rev-vdW-DF2 run on CCHCH2CHCCHCH2CO* → CCHCH2CHCCCH2CO* + H* on Ir(111) finished: breaking C-H bond distance at the TS = 1.42 angstrom, ν‡ (magnitude of the imaginary frequency, fixed slab) = 648 cm⁻¹, net Bader charge of the adsorbate at the transition state = -0.72 e, zero-point energy contribution to the forward activation barrier = -0.15 eV
r2SCAN+rVV10//rev-vdW-DF2 run on Mo(CH3C(CH2)(CH3)N) on the Si-terminated Mo5Si3(110) surface (remark: the same calculation in rev-vdW-DF2 missed its lab check) finished: formation energy relative to Mo(s), CH4(g), NH3(g) and H2(g) = 3.66 eV
r2SCAN run on amorphous In-Ga-Zn-O (In:Ga:Zn = 3:1:2), O atom (bonded to 2 In, 1 Ga and 1 Zn; 3.30 Å from the defect) at an O vacancy holding one H (charge -1; as H on metal; the missing O was bonded to 3 In and 1 Zn; nearest metals In at 1.7 Å, In at 2.1 Å, In at 2.5 Å, In at 2.7 Å and Zn at 3.7 Å) (remark: not checked against measurements; a learned potential made the glass; it may ionize in a larger cell; metals trap two of the electrons, and in HSE06 such forms are almost never as stable as charge +1; without the cell's charged background, about 0.2 eV higher per unit of positive charge; with the core hole its sign may differ) finished: initial-state O 1s core-level shift (CLS) from the mean O binding energy in the defect-free film = -0.22 eV, initial-state chemical shift of the O 1s XPS binding energy from the same atom's defect-free value = 0.01 eV
r2SCAN+rVV10 run on amorphous SiO2 with 4.1 OH per nm², trichloro(cyclopentadienyl)hafnium adsorbed, 1.45 nm² cell (remark: one patch of a glass that a learned potential made; the slab has a lower form) finished: shortest adsorbate–surface Hf–O distance (Hf of the adsorbate, O of the surface) = 2.35 angstrom, shortest adsorbate–surface Cl–H distance (Cl of the adsorbate, H of the surface) = 2.23 angstrom, maximum Hf-Cl bond elongation upon adsorption = 6 %, sum of the Bader net atomic charges over the adsorbed molecule = -0.01 e
r2SCAN run on Mg-doped wurtzite ZnO with Mg on 50% of cation sites, filling adjacent (0001) planes one after another, single-domain configuration, supercell of Zn24Mg24O48, σij = 0 for all components (remark: the same calculation in r2SCAN+rVV10 missed its lab check) finished: d33 = 16.2 pm/V, d31 = -7.0 pm/V, d15 = -9.5 pm/V, thin-film piezoelectric coefficient d33,f along c, substrate-clamped = 8.35 pm/V
r2SCAN-D4/SMD//B3LYP-D4 with 12 explicit outer waters run on complexation equilibrium [Zn(H2O)6]²⁺ + NCS⁻ ⇌ [Zn(NCS)(H2O)5]⁺ + H2O in water, ligand, in any protonation state: thiocyanate (remark: the same calculation in ωB97M-V/SMD missed its lab check; the method's mean absolute error on like measurements is 1.9 log units) finished: log10 of the complex formation constant at 25 °C = 3.1
scalar-relativistic r2SCAN run on isolated neutral Sr–Ba atom pair, lowest-energy state found, separate α and β spatial orbitals finished: net number of unpaired electrons at 1.8 Å = 2, net number of unpaired electrons at 2 Å = 2, net number of unpaired electrons at 2.2 Å = 2, net number of unpaired electrons at 2.4 Å = 2
ωB97M-V/SMD//B3LYP-D4 run on HF-induced Si–O bond scission in Si(CH3)3–OSiH3 (low-k OSG cluster model) in water, 3 additional explicit water molecules, 1 M etchant, associative mechanism (remark: this method missed its lab check) finished: Gibbs energy change ΔG for forming the prereaction complex from the separated reactants at 25 °C = 30.0 kJ/mol, free energy of the adduct intermediate relative to the isolated reactants at 25 °C = 106.4 kJ/mol, Gibbs free energy change from the separated reactants to the product complex at 25 °C = 17.8 kJ/mol
RPBE//rev-vdW-DF2 run on reaction Rh(MeCp)* + O* → Rh* + cyclo[C(CH3)(O)CHCHCHCH]* on Rh(111) (remark: the saddle is only one stage's, and another may be higher; a much lower path may exist; DFT didn't follow the whole path) finished: energy barrier measured from the isolated adsorbed reactants = 2.66 eV
optB88-vdW//rev-vdW-DF2 run on COH bound to the (001) face of β-Mo2N terminated by both molybdenum and nitrogen (remark: the same calculation in rev-vdW-DF2 missed its lab check) finished: formation energy E_f with respect to gaseous CH4, H2O and H2 = 1.00 eV
r2SCAN run on amorphous In-Ga-Zn-O (In:Ga:Zn = 2:2:1), In atom (with a share of the trapped electrons; neighbours O at 2.08, 2.28, 2.32 and 2.46 Å; nearest metal Zn at 2.61 Å; 3.8 Å from the defect) at interstitial H (charge -1; as a hydroxyl; nearest metals Zn at 2.4 Å, In at 2.7 Å, In at 2.8 Å, Ga at 2.9 Å and In at 3.1 Å) (remark: not checked against measurements; a learned potential made the glass; metals trap two of the electrons, and in HSE06 such forms are almost never as stable as charge +1; without the cell's charged background, about 0.2 eV higher per unit of positive charge; with the core hole its sign may differ) finished: initial-state In 1s core-level shift (CLS) from the mean In binding energy in the defect-free film = 0.09 eV, initial-state chemical shift of the In 1s XPS binding energy from the same atom's defect-free value = -0.07 eV
r2SCAN run on amorphous In-Ga-Zn-O (In:Ga:Zn = 4:2:3), O atom (bonded to 1 In and 2 Zn; to 2 In and 2 Zn without the defect; 2.71 Å from the defect) at an O vacancy holding one H (charge -1; as H on metal; the missing O was bonded to 3 In and 1 Zn; nearest metals In at 1.9 Å, In at 2.2 Å, In at 2.2 Å, In at 2.4 Å and Zn at 2.9 Å) (remark: such values missed their lab check; a learned potential made the glass; it may ionize in a larger cell; metals trap two of the electrons, and in HSE06 such forms are almost never as stable as charge +1) finished: C_Q (e²qQ/h) of ¹⁷O = 3.84 MHz, asymmetry parameter of the nuclear quadrupole interaction = 0.84
LAK on r2SCAN geometries run on amorphous In-Ga-Zn oxide (In:Ga:Zn = 1:3:2), Zn atom (bonded to 5 O; 3.95 Å from the defect) at an O vacancy (charge 0; the missing O was bonded to 2 In, 1 Ga and 1 Zn; nearest metals In at 1.4 Å, Ga at 1.6 Å, In at 2.5 Å, Zn at 2.6 Å and Ga at 3.7 Å) (remark: such values missed their lab check; a learned potential made the glass; the sign means little, as η is near 1) finished: ⁶⁷Zn quadrupole coupling constant (C_Q) = -8.3 MHz
r2SCAN + T-matrix and Boltzmann transport run on bixbyite In2O3 in Ia-3, H_O center, +1 charge state, 1 × 10²⁰ defects per cm³, excluding phonon scattering by free carriers (remark: this method missed its lab check on dopants that give free carriers; rough, as an atom is too loosely held to be harmonic) finished: lattice thermal conductivity κL at room temperature in the mass-only approximation for defect scattering = 13.4 W/m·K
rev-vdW-DF2 with HSE06 band edges run on rhombohedral GeTe, Cu_i center, each chemical potential set to the energy per atom of the pure element (remark: a lower state may be missing; not checked against measurements) finished: formation energy ΔEf with the Fermi level at the center of the bandgap = 1.09 eV, equilibrium charge state for a mid-gap Fermi level = 1 e
RPBE//rev-vdW-DF2 run on splitting of chemisorbed SiH3OCH(CH3)2 into adsorbed SiH2OCH(CH3)2 and a hydrogen adatom on Si-terminated C54-type TiSi2(111) (remark: the reactant is unbound in this method, so this means little) finished: transition-state energy relative to the adsorbed reactant = 0.14 eV
rev-vdW-DF2 run on Ru(cymene)(tmm) adsorbed on Ru(0001), cymene: p-cymene, tmm: trimethylenemethane (remark: this method missed its lab check) finished: adsorption energy, with more negative values meaning stronger binding = -1.80 eV, E_f [reference phases: Ru(s), CH4(g), H2(g)] = 12.57 eV
ωB97M-V//PBE0-D3(BJ) run on gaseous TiI finished: energy of the BS doublet above the quartet = 33.7 kJ/mol
r2SCAN run on V_O–H complex near the a-Al2O3/a-SiO2 interface, 0.6 Å into the a-Al2O3 from interface 1 (remark: one site in one model; a lower structure may be missing; the passivant doesn't stay bonded at the defect; includes a wider rearrangement of the stack; an unsure charge correction; its depth differs with its charge; not checked against measurements) finished: EB, positive when bound, relative to interstitial H 3.6 Å deep in amorphous SiO2, EF = E_VBM of amorphous Al2O3 = -0.04 eV
rev-vdW-DF2 run on elementary step CH3CH(CH3)NCHCH3* + * → CH3CH(CH3)NCCH3* + H* on CoSi2(111) with Si termination (remark: this method missed its lab check; the barrier may be too low, as DFT didn't follow the whole path) finished: transition-state energy relative to the adsorbed reactant = 0.53 eV, transition-state energy referenced to the vapour-phase reactant = -0.73 eV
LDA on r2SCAN+rVV10 geometries run on Al-for-Hf substitution at the (110)-plane 180° ferroelectric domain wall in o-phase (Pca2_1) Hf0.5Zr0.5O2, with the tetragonal pattern reversed and the polar layers in register, cations ordered in planes that alternate along c, charge -1, defect at (0, 0, 0) of the non-polar parent's cell, one defect per 74 Å² of wall (remark: not checked against measurements; uncorrected for its images' field, which can attract the wall) finished: defect-to-DW binding energy (positive means attraction) = 0.072 eV, abs(ΔE) between the two domains = 0.000 eV
rev-vdW-DF2 run on hydrogen adatom on the clean IrO2 (110) surface, 0.83/nm² coverage (remark: the thin slab distorts) finished: length of the shortest adsorbate-to-surface H-O bond = 0.98 angstrom
HSE06-D3(BJ)//r2SCAN+rVV10 run on CuCl2(001), ligand transfer Cl* + H(Me2amd) → Me2amd* + HCl (Me2amd = N,N'-dimethylacetamidinate), which hands Me2amd to a top Cu atom (originally bonded to 4 Cl), 1.67 nm² cell (remark: not checked against measurements; a lower magnetic state may exist; its electronic state is in doubt) finished: adsorption energy of the reactant in the initial state, negative when bound = -0.47 eV
DLPNO-CCSD(T)/CBS//B3LYP-D4 plus ωB97M-V/SMD solvation run on solution-phase reaction HF + SiH(GeH3)3 → SiHF(GeH3)2 + GeH4 (solvent: water), 1 M undissociated species in pure water, implicit solvent only (remark: checked against only a few measurements; the continuum hydrates HF too weakly) finished: reaction Gibbs energy ΔrG at 25 °C = -75.9 kJ/mol